free pair of neutral lutetium and rhenium atoms, collision: head-on, energy: CM frame, electronic state: lowest found by scalar-relativistic CCSD(T) (remark: not checked against measurements; lacks spin-orbit coupling, which matters here; less sure, as one determinant describes the pair poorly) → closest-approach distance at 1 eV 1.925 angstrom, closest-approach distance at 3 eV 1.818 angstrom